Computed values

Compound; Space group; Theory; Result
KSnSbTe3; P21/m; r²SCAN+rVV10; "nearest-neighbour bond length d(Sn–Te) 2.86 angstrom; nearest-neighbour bond length d(Sb–Te) 2.95 angstrom; nearest-neighbour bond length d(K–Te) 3.54 angstrom"
CaGeSe2; Pmc21; DFT-HSE06; "calculated Eg^dir 0.98 eV; calculated electronic band gap Eg with SOC included 0.91 eV"
Fr2TaSCl5; I4mm; r²SCAN+rVV10; "convex hull distance ΔE_hull 0.0 meV/atom; crystal density 4.96 g/cc; formation energy with SOC -1.940 eV atom⁻¹"
MgPd2Zn5; Pbam; DFT-r2SCAN; "partial DOS of Pd 4d states at EF per eV and Pd atom 0.14; partial DOS of Zn 3d states at EF per eV and Zn atom 0.006"
Rb2Pt3CmS6; Fmmm; r²SCAN+rVV10; "total magnetic moment 6.02 μB per formula unit; magnetization 0.24 T; spin polarisation at the Fermi level 26 %"
Li2Tl3NpSe6; C2/m; r²SCAN+rVV10; "average Bader charge of Li 0.90 e; average Bader charge of Tl 0.61 e; average Bader charge of Np 1.81 e; average Bader charge of Se -0.91 e"
SrLaNi2As2; P-3m1; DFT-r2SCAN; "CIELAB lightness L* 69; redness (a*) 10; b* 12; C* (CIELAB color) 16"
Y3FeGe3; C2/m; DFT-r2SCAN; ΔEf -0.80 eV atom⁻¹